V_Si on Si-terminated C54-TiSi2(111), ideal cut, with a the shortest axis and c the longest; r2SCAN + transition-state theory with r2SCAN vibrations (remark: this method missed its lab check on pure metals' adatoms; another, rearranged cut of this plane is lower; the path runs obliquely to this direction); decimal logarithm of the defect diffusivity in cm²/s for surface migration across [-110] at 300 °C: -13.1; log10 [δ_sD_s (cm³/s)] across [-110], 100 °C, stoichiometric compound: -35.1; log10 [δ_sD_s (cm³/s)] across [-110], 300 °C, stoichiometric compound: -26.4; log10 [δ_sD_s (cm³/s)] across [-110], 400 °C, stoichiometric compound: -24.0
NiSi (nickel monosilicide) (Pnma, No. 62), Ni on Si's site paired with one Si vacancy; RPBE + transition-state theory with r2SCAN vibrations (remark: the same calculation in r2SCAN missed its lab check on diffusion in compounds; its lowest form is Ni vacancy plus 2 × Ni on Si's site; a lower path may exist); log10(D_defect,c / cm² s⁻¹) at 300 °C: -14.8
isolated Al adatom on cubic L1_2 Al3Sc(111) with mixed Al/Sc termination, ideal bulk-truncated surface; PBEsol + transition-state theory with r2SCAN vibrations (remark: the same calculation in r2SCAN missed its lab check on pure metals' adatoms); log10 D_defect (cm²/s) at 300 °C: -9.2; base-10 logarithm of the surface mass-transport coefficient δD in cm³ s⁻¹ at 100 °C, stoichiometric material: -27.6; base-10 logarithm of the surface mass-transport coefficient δD in cm³ s⁻¹ at 300 °C, stoichiometric material: -21.7; base-10 logarithm of the surface mass-transport coefficient δD in cm³ s⁻¹ at 400 °C, stoichiometric material: -20.0
Al3Zr (zirconium trialuminide) (I4/mmm, No. 139), Al-Zr divacancy, Strukturbericht D0_23; r2SCAN + transition-state theory with r2SCAN vibrations (remark: this method missed its lab check on diffusion in compounds; a lower path may exist); base-10 logarithm of the point-defect diffusivity (cm²/s) at 300 °C for migration within the basal plane: -20.7
LuSi (lutetium monosilicide) (Cmcm, No. 63), Lu-Si divacancy; r2SCAN + transition-state theory with r2SCAN vibrations (remark: this method missed its lab check on diffusion in compounds); log10(D_defect,c / cm² s⁻¹) at 300 °C: -13.6
Ni2Al3 (P-3m1, No. 164), Ni on Al's site paired with one Al vacancy; RPBE + transition-state theory with r2SCAN vibrations (remark: the same calculation in r2SCAN missed its lab check on diffusion in compounds; its lowest form is Ni vacancy plus 2 × Ni on Al's site; a lower path may exist); base-10 logarithm of the point-defect diffusivity (cm²/s) at 300 °C for migration within the basal plane: -13.8
copper adatom on the aluminum/copper-terminated (100) face of CuAl (C2/m), ideally cut slab, termination of lowest surface energy, bulk cell with β = 125°; r2SCAN + transition-state theory with r2SCAN vibrations (remark: this method missed its lab check on pure metals' adatoms; a lower form of the defect may exist; this ideal face wouldn't be stable in equilibrium); log10[Dd (cm²/s)] along [0-10] at T = 300 °C: -5.1; log10 of the surface-layer thickness–diffusivity product for mass transport (δD, cm^3 s^-1), 100 °C, along [0-10], at exact stoichiometry: -24.9; log10 of the surface-layer thickness–diffusivity product for mass transport (δD, cm^3 s^-1), 300 °C, along [0-10], at exact stoichiometry: -19.9; log10 of the surface-layer thickness–diffusivity product for mass transport (δD, cm^3 s^-1), 400 °C, along [0-10], at exact stoichiometry: -18.5
Si adatom on the CrB-type ZrSi(010) surface with Si termination, lowest-energy termination, no surface reconstruction; RPBE + transition-state theory with r2SCAN vibrations (remark: the same calculation in r2SCAN missed its lab check on pure metals' adatoms); log10[Dd (cm²/s)] along [001] at T = 300 °C: -9.9; log10 of the surface-layer thickness–diffusivity product for mass transport (δD, cm^3 s^-1), 100 °C, along [001], at exact stoichiometry: -28.0; log10 of the surface-layer thickness–diffusivity product for mass transport (δD, cm^3 s^-1), 300 °C, along [001], at exact stoichiometry: -21.6; log10 of the surface-layer thickness–diffusivity product for mass transport (δD, cm^3 s^-1), 400 °C, along [001], at exact stoichiometry: -19.8
Ru2Si (Pnma, No. 62), silicon self-interstitial; RPBE + transition-state theory with r2SCAN vibrations (remark: the same calculation in r2SCAN missed its lab check on diffusion in compounds; a lower path may exist); base-10 logarithm of the b-axis defect diffusivity in cm²/s at 300 °C: -9.0
RhSi (rhodium monosilicide) (Pnma, No. 62), Si on Rh's site paired with one Rh vacancy; PBEsol + transition-state theory with r2SCAN vibrations (remark: the same calculation in r2SCAN missed its lab check on diffusion in compounds; a lower path may exist); base-10 logarithm of the b-axis defect diffusivity in cm²/s at 300 °C: -24.3
W_ad on bcc-W(321), ideal bulk-truncated surface; r2SCAN + transition-state theory with r2SCAN vibrations (remark: this method missed its lab check); log10[Dd (cm²/s)] along [-111] at T = 300 °C: -10.9; log10 of the mass-transfer surface diffusivity δs·Ds in cm^3/s along [-111] at 100 °C: -33.8; log10 of the mass-transfer surface diffusivity δs·Ds in cm^3/s along [-111] at 300 °C: -25.4; log10 of the mass-transfer surface diffusivity δs·Ds in cm^3/s along [-111] at 400 °C: -23.1
TiSi (titanium monosilicide) (Pnma, No. 62), Ti on Si's site paired with one Si vacancy; r2SCAN + transition-state theory with r2SCAN vibrations (remark: this method missed its lab check on diffusion in compounds; a lower path may exist; uses lower magnetic states in which it wasn't relaxed); log10(D_defect,c / cm² s⁻¹) at 300 °C: -28.4
Mo3Al (Pm-3n, No. 223), aluminum self-interstitial; PBEsol + transition-state theory with r2SCAN vibrations (remark: the same calculation in r2SCAN missed its lab check on diffusion in compounds); log10(D_defect / cm² s⁻¹) at 300 °C: -6.0
Pt2Si (diplatinum silicide) (I4/mmm, No. 139), Pt on Si's site paired with one Si vacancy; r2SCAN + transition-state theory with r2SCAN vibrations (remark: this method missed its lab check on diffusion in compounds; a lower path may exist); base-10 logarithm of the point-defect diffusivity (cm²/s) at 300 °C for migration within the basal plane: -22.6
Os2Al3 (I4/mmm, No. 139), Os on Al's site paired with one Al vacancy; RPBE + transition-state theory with r2SCAN vibrations (remark: the same calculation in r2SCAN missed its lab check on diffusion in compounds; its lowest form is Os vacancy plus 2 × Os on Al's site; a lower path may exist; uses lower magnetic states in which it wasn't relaxed); log10(D_defect,c / cm² s⁻¹) at 300 °C: -25.2
Al adatom on Al-terminated θ-CuAl2(110), lowest-energy surface reconstruction found within the (1×1) cell; PBEsol + transition-state theory with r2SCAN vibrations (remark: the same calculation in r2SCAN missed its lab check on pure metals' adatoms); log10[Dd (cm²/s)] along [1-11] at T = 300 °C: -9.1; log10 of the surface-layer thickness–diffusivity product for mass transport (δD, cm^3 s^-1), 100 °C, along [1-11], at exact stoichiometry: -24.9; log10 of the surface-layer thickness–diffusivity product for mass transport (δD, cm^3 s^-1), 300 °C, along [1-11], at exact stoichiometry: -20.0; log10 of the surface-layer thickness–diffusivity product for mass transport (δD, cm^3 s^-1), 400 °C, along [1-11], at exact stoichiometry: -18.6